formula; space group; system; functional; remark; result
Ga3 N1 P2; No. 146; -; HSE; -; "theoretical largest E_g near the Fermi energy 0.351 eV; theoretical HOMO-LUMO gap 0.351 eV"
ordered HgSe₀.₅Te₀.₅; No. 115; Br replacing Se (Br_{Se}), on 1 of 8 sublattice sites; PBEsol+D3(BJ); doubtful: it includes the strain energy of another functional's geometry; substitution energy 0.02 eV
Al8 Pt5 Ru3; No. 221; -; HSE; -; theoretical band-gap energy 0.00 eV
Bi1 K1 Te2; No. 166; (10-10) face, 6.5 Å thick film; PET-OMat-S (machine-learned potential); -; surface energy γ 0.43 J m-2
C1 Ge5 Si2; No. 35; neutral Cu interstitial (Cuᵢ), 32-atom simulation cell; rMS-RPBEl; -; density of states N(E) averaged over approximately E_F ± 0.4 eV 0.183 states/eV per atom
Rh7 Ru5; No. 10; Pd replacing Rh (Pd_{Rh}) (next to 5 Rh and 7 Ru), on 1 of 14 sublattice sites; r²SCAN; -; "lattice constant a 5.368 Å; b-axis lattice constant 3.789 Å; unit cell dimension c 8.499 Å; average distance from the dopant site to its 12 nearest neighbors 2.708 Å; ΔV/V (per-atom volumes) 0.322 %"
Ga1 O3 Y1; No. 15; neutral Ga on the Y site (Ga_{Y}) (site 1 of 2), 40-atom simulation cell; HSE; -; "average nearest-neighbor outward relaxation at the defect site -0.177 Å; maximum atomic displacement in the host lattice 0.209 Å"
Zr2TiSe6; P-3m1; neutral H interstitial, 36-atom cell, from the pure elements; PET-OMat-S+D3(BJ) (machine-learned potential); -; defect formation energy 1.84 eV
Bi1 Cu1 S2; No. 43; (100) face, 3.8 Å thick film; vdW-DF3-opt1; -; ionization potential (IP) 4.56 eV
Au1 Ba2 Ga4 Pt3; No. 115; -; r²SCAN; -; "lattice constant a 4.567 Å; unit cell dimension c 10.29 Å"
scheelite-type CaWO₄; -; (101) face, 14.2 Å thick film; HISS; doubtful: it includes the strain energy of another functional's geometry; surface energy γ 0.62 J m-2
Bi2 Ca1 In2; No. 194; La replacing Ca (La_{Ca}), on 1 of 6 sublattice sites; GGA-PBEsol; -; "lattice constant a 4.588 Å; unit cell dimension c 18.65 Å; average distance from the dopant site to its 6 nearest neighbors 3.297 Å; ΔV/V (per-atom volumes) 1.285 %"